First-principles data

amorphous InGaZnO4 of low density (5.24 g/cm³), O atom (bonded to 1 In, 1 Ga and 2 Zn; to 1 In, 1 Ga and 1 Zn without the defect; 3.10 Å from the defect) at interstitial H (charge -1; as H on metal; nearest metals Zn at 1.7 Å, Zn at 1.8 Å, Ga at 3.3 Å, In at 3.5 Å and In at 3.6 Å) by DFT (r2SCAN) (remark: not checked against measurements; a learned potential made the glass; usually not the lowest form at this charge; includes a lasting rearrangement of the glass; without the cell's charged background, about 0.2 eV higher per unit of positive charge; with the core hole its sign may differ) → initial-state ΔBE(O 1s) vs. the O mean in the defect-free film 0.41 eV, initial-state contribution to the O 1s binding energy shift, referenced to the same atom with no defect present 0.56 eV